DFT results

NiSeO4·H2O (C2/c) by r²SCAN+U => calculated density 3.91 g cm⁻³, decomposition energy (negative if stable) -34 meV/atom [experimental value: density = 3.932 g/cm³ (298 K, X-ray density, X-ray powder diffraction)]
AgGa5Se8 (P-42m) by r2SCAN => calculated density 5.15 g cm⁻³, decomposition energy (negative if stable) 6 meV/atom, atomization energy per atom 3.31 eV/atom
Li4Sr3Ge2N6 (C2/m) by r2SCAN => calculated density 4.46 g cm⁻³, decomposition energy (negative if stable) -14 meV/atom, atomization energy per atom 3.94 eV/atom
MgAl2SnAs4 (I-42m) by r²SCAN+rVV10 => calculated density 4.15 g cm⁻³, decomposition energy (negative if stable) 12 meV/atom, atomization energy per atom 3.62 eV/atom
pilsenite (Bi4Te3) (R-3m) by r²SCAN+D4 => calculated density 8.27 g cm⁻³, decomposition energy (negative if stable) -6 meV/atom, DOS(EF) 0.02 per eV per atom [experimental value: density = 8.45 g/cm³ (pilsenite)]
cubic perovskite barium tin oxide by r²SCAN+rVV10 => calculated density 7.23 g cm⁻³, decomposition energy (negative if stable) -41 meV/atom, atomization energy per atom 5.41 eV/atom [experimental value: density = 7.24 g/cm³]
Zr5Pb3Si (P6_3/mcm) by r2SCAN => calculated density 9.26 g cm⁻³, decomposition energy (negative if stable) -43 meV/atom, atomization energy per atom 5.19 eV/atom, DOS(EF) 0.58 per eV per atom
Hf2Sn (P6_3/mmc) by r2SCAN => calculated density 12.35 g cm⁻³, decomposition energy (negative if stable) 65 meV/atom, atomization energy per atom 5.65 eV/atom, DOS(EF) 0.30 per eV per atom